Calculated properties

r2SCAN run on LiTlCuF6 (#163) finished: net moment = 0.00 μB/atom
r2SCAN run on Ti3Ru2Au (#123) finished: resistivity times mean free path along worst axis = 16.0 ×10⁻¹⁶ Ω m²